{"formula": "a-BN (sp²)", "case": "one HF molecule, at one cell's lowest site, centred 2.66 Å from the nearest atom of the undisturbed glass, closest contact H to N 1.68 Å", "xc": "PBE0-D3(BJ) on r2SCAN+rVV10 geometries", "remark": "not checked against measurements; the glass is a bond-switching model; for the intact gas, which may also react with the glass", "solution energy (relative to the free gas, negative if bound) [eV]": -0.54}
{"formula": "NH3 adsorbed on bare CoSi2(111), ending in a Si-Co-Si trilayer", "case": "coverage 0.91 per nm², intact", "xc": "r2SCAN+rVV10", "Q_Bader(adsorbate), net [e]": 0.02, "work function change upon adsorption [eV]": -1.12}
{"formula": "breaking of the V-O bond in a cluster model of V2O5, VO(OH)2-OVO(OH)2, on reaction with OH⁻ in the aqueous phase", "case": "3 further explicit waters, etchant at 1 mol/L, hydrolysis", "xc": "ωB97M-V/C-PCM//B3LYP-D4", "remark": "this method missed its lab check; includes the metal's uptake of water; the metal may hold too few waters; forms with a further bridge, which can be much lower, were left out", "free energy of the pre-reaction complex with respect to the isolated reactants at 25 °C [kJ/mol]": -67.9, "Gibbs free energy of activation for V–O bond cleavage at 25 °C relative to the separated reactants [kJ/mol]": -32.3, "Gibbs free energy of the product complex relative to the separated reactants at 25 °C [kJ/mol]": -33.1}
{"formula": "BCl3 adsorbed on hydroxylated monoclinic HfO2(-111), with 2.3 terminal OH and 2.3 bridging OH per nm²", "case": "coverage 0.76 per nm², intact", "xc": "RPBE-D3//r2SCAN+rVV10", "remark": "not checked against measurements; a bond of the surface opens", "electronic adsorption energy ΔE_ads, exothermic negative [eV]": -1.85}
{"formula": "bare Co(0001)", "case": "HfCl4 adsorbed on a full inhibitor layer of aniline (bound by aniline → C6H6N* + ½ H2; 2.0 per nm²), 1.47 nm² cell, gas at 10 Pa", "xc": "transition-state theory on rev-vdW-DF2//r2SCAN+rVV10", "remark": "not checked against measurements; the inhibitors move aside, over an unknown barrier; with estimated vibrations", "common logarithm of the fraction of sites occupied by the intact molecule at equilibrium at 250 °C, disregarding reactions": 0.0}
{"formula": "amorphous In-Ga-Zn oxide (In:Ga:Zn = 1:3:2)", "case": "O atom (neighbours Ga at 1.83 Å (which has 4 O), Ga at 1.87 Å (4 O), Zn at 1.95 Å (3 O); 3.08 Å from the defect) at interstitial H (charge -1; as H on metal; nearest metals Zn at 1.7 Å, Zn at 1.7 Å, Ga at 2.8 Å, Ga at 3.0 Å and Ga at 3.4 Å)", "xc": "r2SCAN meta-GGA", "remark": "not checked against measurements; a learned potential made the glass; usually not the lowest form at this charge; without the cell's charged background, about 0.2 eV higher per unit of positive charge; with the core hole its sign may differ", "initial-state oxygen 1s core-electron binding energy minus its mean value in the film without defects [eV]": 0.21, "change in the atom's initial-state O 1s binding energy on introducing the defect [eV]": -0.42}
{"formula": "gas-phase dissociative ionization e⁻ + CuCp(C2Me2) → CuCp + MeC≡CMe⁺ + 2 e⁻", "case": "C2Me2: 2-butyne", "xc": "r2SCAN-D4//ωB97X-D3(BJ)", "remark": "not checked against measurements", "thermodynamic threshold (T = 0 K) [eV]": 11.12}
{"formula": "hexagonal Ti", "sg": "No. 194", "case": "random substitution of titanium by silicon, 6.2 per 100 lattice sites", "xc": "DFT (PBEsol)", "root-mean-square displacement of atoms from their ideal lattice positions [Å]": 0.11, "largest principal strain against the perfect crystal at equal volume (in any cell, uncertain by up to 2 points) [%]": 0.5}
{"formula": "gaseous ZrMeCl", "case": "name: chloro(methyl)zirconium", "xc": "r2SCAN-D4//ωB97X-D3(BJ)", "remark": "the singlet is spin-contaminated, so the true gap may differ much; a ground state's spin is unsure", "electronic energy of the singlet state with respect to the triplet state [eV]": 0.12}
{"formula": "pseudomorphic Rh on W(110)", "case": "2 monolayers", "xc": "r2SCAN+rVV10", "work function [eV]": 5.05, "d_min between first-ML atoms and substrate W [Å]": 2.63, "QTAIM (Bader) charge per atom of the first layer [e]": -0.29, "abs(μ_spin) per atom (Hirshfeld, top layer) [μ_B]": 1.18, "d-band center of the top layer relative to the Fermi level [eV]": -1.73}
{"formula": "SiF2I2 on the Si-terminated IrSi(011) surface (axes b < a < c)", "xc": "r2SCAN+rVV10//rev-vdW-DF2", "remark": "the same calculation in rev-vdW-DF2 missed its lab check on binding energies", "harmonic-oscillator adsorption free energy at 10 Pa, 200 °C [eV]": 0.60, "harmonic-oscillator adsorption free energy at 10 Pa, 300 °C [eV]": 0.86, "harmonic-oscillator adsorption free energy at 10 Pa, 400 °C [eV]": 1.11}
{"formula": "low-density amorphous InGaZnO4 (4.75 g/cm³)", "case": "O atom (bonded to 1 In, 1 Ga and 1 Zn at 1.86 to 2.09 Å), defect-free, quenched sample 5", "xc": "HSE06 on r2SCAN geometries", "remark": "such values missed their lab check; a learned potential made the glass", "¹⁷O quadrupole coupling C_Q (eQV_zz/h) [MHz]": 5.70}